First-principles data

crystal  symmetry  case  method  remark  result  measured
face-centered cubic Nb  -  -  DFT (PBE)  -  density of states within about 0.2 eV of the Fermi level 1.532 states/eV per atom  -
GeSb2S4  -  isolated sheet, on the lattice of GeSb2Se4  DFT (PBEsol)  doubtful  density of states within about 0.2 eV of the Fermi level 0.147 states/eV per atom  -
trigonal Fe-Ni compound Fe2Ni  P-3m1  -  DFT (PBE)  -  density of states within about 0.2 eV of the Fermi level 0.964 states/eV per atom; mean Fermi velocity 3.005 10⁵ m/s; spin polarisation near the Fermi level -63.06 %; largest spin moment on one atom 2.553 μB; energy relative to the I4/mmm structure 59.52 meV/atom  -
monoclinic tantalum niobium vanadium nitride (Ta2Nb2VN5)  C2/m  -  DFT (PBEsol)  -  density of states within about 0.2 eV of the Fermi level 0.466 states/eV per atom  -
cubic palladium manganese antimonide (PdMnSb)  F-43m  on the lattice of NiMnSb  DFT (PBEsol)  -  density of states within about 0.2 eV of the Fermi level 0.213 states/eV per atom; mean Fermi velocity 9.342 10⁵ m/s; spin polarisation near the Fermi level 86.51 %; largest spin moment on one atom 3.663 μB; Drude plasma energy (mean over directions) 5.655 eV; resistivity times mean free path, ρλ (mean over directions) 15.33 10⁻¹⁶ Ω m²  unstrained PdMnSb (half-Heusler, F-43m): ordered moment 3.95 μB (for Mn, spin moment only, XMCD sum rules)
tetragonal Mg-Cu compound MgCu2  I4/mmm  -3% uniaxial strain along [100]  WC  -  density of states within about 0.2 eV of the Fermi level 0.311 states/eV per atom; mean Fermi velocity 10.44 10⁵ m/s; uniaxial stress, positive in tension -1.154 GPa  -
Co2Cu2Al  Imm2  -1.5% uniaxial strain along [100]  WC  -  density of states within about 0.2 eV of the Fermi level 0.661 states/eV per atom; spin polarisation near the Fermi level -36.15 %; largest spin moment on one atom 1.471 μB  -
tetragonal platinum lithium antimonide (PtLiSb3)  I4mm  on the lattice of PtZnSb3  PBE+D3(BJ)  doubtful  density of states within about 0.2 eV of the Fermi level 0.523 states/eV per atom  -